Simulation summary

We ran rev-vdW-DF2 on WSeTe (space group Amm2, #38) and found that its ΔE relative to the Pnnm configuration is 18.62 meV atom⁻¹.